Within DFT-PBEsol, infinite-layer CaCuO2 is found to have a formation energy of -1.88 eV atom⁻¹. HfTaMo4 [No. 65] was studied in PET-MAD-S 1.6 (machine-learned potential), where its formation energy equals -0.15 eV atom⁻¹. Within AM05, Pb4Cd2Se3Te3 [No. 8] (remark: doubtful: it includes the strain energy of another functional's geometry) is found to have a formation energy of -0.40 eV atom⁻¹. Within DFT-r2SCAN, Ti2GaN [No. 166] is found to have a formation energy of -1.28 eV atom⁻¹. BaPtPb3 [I4mm] was studied in optB88-vdW, where its formation energy equals -0.45 eV atom⁻¹. Ti4MoIr3 [No. 123] was studied in vdW-DF-C09 (remark: doubtful: it includes the strain energy of another functional's geometry), where its formation energy equals -0.74 eV atom⁻¹. Cu3AuSn4Sb4 [P-43m] was studied in r2SCAN+rVV10 (remark: doubtful: it includes the strain energy of another functional's geometry), where its formation energy equals 0.08 eV atom⁻¹. Y3Co2Zn [No. 123] was studied in DFT-HSE06, where its formation energy equals -0.39 eV atom⁻¹.